DFT results

## NbPdSi [Pnma, No. 62]
GGA-PBEsol results
formation energy: -0.77 eV per atom

## WAlO4 [C2/m]
r²SCAN results
formation energy: -2.74 eV per atom

## La2Cu3Si [Pmm2, No. 25]
AM05 results
formation energy: -0.34 eV per atom

## In3Al2Bi2 [C2/m, No. 12]
GGA-PBEsol results
formation energy: 0.10 eV per atom

## Mg2ZnCdTe4 [I-4, No. 82]
r²SCAN results
formation energy: -0.80 eV per atom

## CuGaSn [F-43m, No. 216]
HSE results
remark: doubtful: it includes the strain energy of another functional's geometry
formation energy: -0.01 eV per atom

## CdHg2ZnTe2S2 [Amm2, No. 38]
r²SCAN results
formation energy: -0.41 eV per atom

## VIn2F4 [I4/mmm, No. 139]
GGA-PBEsol results
formation energy: -1.96 eV per atom

## W3SnS6Se2 [P3m1, No. 156]
SOGGA results
remark: doubtful: it includes the strain energy of another functional's geometry
formation energy: -0.57 eV per atom

## SrAgZnGa [R3m, No. 160]
revTPSS results
remark: doubtful: it includes the strain energy of another functional's geometry
formation energy: -0.23 eV per atom

## ordered Sr0.5Ca0.5Au [Amm2, No. 38]
HSE results
remark: doubtful: it includes the strain energy of another functional's geometry
formation energy: -0.72 eV per atom

## Mg2Zn2SnPbO8 [C2/m, No. 12]
GGA-PBEsol results
formation energy: -1.78 eV per atom

## Ga5AlP4Bi2 [Pmm2, No. 25]
GGA-PBEsol results
formation energy: -0.19 eV per atom

## PdSbSe [Pmn2_1, No. 31]
r²SCAN results
formation energy: -0.43 eV per atom

## CdPo [F-43m, No. 216]
PBEsol+SOC results
formation energy: -0.11 eV per atom

## Zr3Nb3Ir2 [Pmm2, No. 25]
SevenNet-0 (machine-learned potential) results
formation energy: -0.39 eV per atom

## NbSnSeTe3 [P3m1]
r2SCAN-L results
remark: doubtful: it includes the strain energy of another functional's geometry
formation energy: -0.28 eV per atom

## NbWSbP [Imm2, No. 44]
TM results
formation energy: -0.30 eV per atom

## Zn2HgS3 [I212121]
MACE-MPA-0 (machine-learned potential) results
formation energy: -0.41 eV per atom

## Zr6PtSb2 [P-62m, No. 189]
HSE results
formation energy: -0.87 eV per atom

## BeAg2PbTe3Se [P1, No. 1]
HSE results
formation energy: -0.26 eV per atom

## Au2PSe4 [I-42m]
DFT-LDA results
remark: doubtful: it includes the strain energy of another functional's geometry
formation energy: 0.26 eV per atom

## Sc2TaPt3 [Immm, No. 71]
GGA-PBEsol results
formation energy: -0.96 eV per atom

## Li2SrSnTe2Se2 [Fmm2, No. 42]
TM results
formation energy: -1.05 eV per atom

## ordered Mg0.2Zn0.8Te [I-4, No. 82]
DFT-LDA results
remark: doubtful: it includes the strain energy of another functional's geometry
formation energy: -0.47 eV per atom

## CaZn3S2Se2 [Amm2, No. 38]
r2SCAN+rVV10 results
formation energy: -1.16 eV per atom

## Ba2SrCaTe4 [I4/mmm]
r²SCAN results
formation energy: -2.00 eV per atom

## Ni3In2Ag [P6/mmm, No. 191]
GGA-PBEsol results
formation energy: 0.04 eV per atom

## TiGaSi [Cmcm, No. 63]
HSE results
formation energy: -0.54 eV per atom

## ilmenite CdSnO3 [R-3]
r2SCAN+rVV10 results
formation energy: -1.71 eV per atom

## InGaSb2 [Cm]
GGA-PBEsol results
formation energy: -0.07 eV per atom

## SiGe5P6 [Cm, No. 8]
r2SCAN+D3(BJ) results
formation energy: -0.03 eV per atom